Compound, System, Theory, Remark, Quadrupole coupling C_Q of ⁷¹Ga [MHz]
low-density a-InGaZnO4 (ρ = 4.75 g/cm³), "Ga atom (bonded to 4 O; 3.61 Å from the defect) at an O vacancy holding two H (charge 0; as two H on metals; the missing O was bonded to 2 In and 1 Zn; nearest metals In at 2.1 Å, In at 2.5 Å, Zn at 2.5 Å, Zn at 2.6 Å and Zn at 3.7 Å)", LAK on r2SCAN geometries, such values missed their lab check; a learned potential made the glass, -13.8